Computed values

[r²SCAN] Ni5Zn4Ga (space group No. 83): ΔE_f = -0.28 eV/atom
[GGA-PBEsol] Ag2InAlSe4 (space group No. 39): ΔE_f = -0.44 eV/atom
[r²SCAN] TaNbP2 (space group No. 1) (remark: doubtful: it includes the strain energy of another functional's geometry): ΔE_f = -1.07 eV/atom
[MACE-MPA-0+D3(BJ) (machine-learned potential)] TiSn3Se8 (space group No. 164): ΔE_f = -0.57 eV/atom
[GGA-PBE] V5B2Si (space group I4/mcm): ΔE_f = -0.69 eV/atom
[SevenNet-0+D3(BJ) (machine-learned potential)] cubic ZrO2: ΔE_f = -3.39 eV/atom [observed: ZrO2 (baddeleyite, P21/c): formation enthalpy -1097.5 kJ/mol (298 K)]
[GGA-PBE] K2TaBiO6 (space group No. 123): ΔE_f = -1.83 eV/atom
[PBE+U] BaBe2FeO4 (space group P-62c): ΔE_f = -2.65 eV/atom
[GGA-PBEsol] TaSbO5 (space group No. 51): ΔE_f = -2.10 eV/atom
[GGA-PBE] W2Nb2S3Se5 (space group No. 6) (remark: doubtful: it includes the strain energy of another functional's geometry): ΔE_f = -0.79 eV/atom
[rSCAN] LaRhGe3 (space group No. 107) (remark: doubtful: it includes the strain energy of another functional's geometry): ΔE_f = -0.80 eV/atom
[GGA-PBE] InGaAl2Se6 (space group R3) (remark: doubtful: it includes the strain energy of another functional's geometry): ΔE_f = -0.58 eV/atom
[PET-OMAD-S (machine-learned potential)] AuInClBr (space group No. 38) (remark: doubtful: it includes the strain energy of another functional's geometry): ΔE_f = -0.43 eV/atom
[PET-MAD-S 1.6 (machine-learned potential)] TaNb5 (space group No. 10): ΔE_f = 0.00 eV/atom
[GGA-PBEsol] Sr2InTaO6 (space group No. 12) (remark: doubtful: it includes the strain energy of another functional's geometry): ΔE_f = -2.74 eV/atom
[GGA-PBEsol] HfZrC2 (space group No. 123): ΔE_f = -0.98 eV/atom